Computed values

Calculations on NaLiSr$_{6}$Ir$_{2}$O$_{12}$ (space group R32, #155) with DFT-PBEsol yield a net moment of 0.18 μB per atom.